First-principles data

* F6MoNi (space group R-3): vdW-DF2 (remark: doubtful: the gap is so narrow that the bands may be crossed or inverted) calculated direct gap Eg,dir 0.180 eV
* CsLi2O4RbSi (space group P-1): DFT (r2SCAN) calculated direct gap Eg,dir 5.087 eV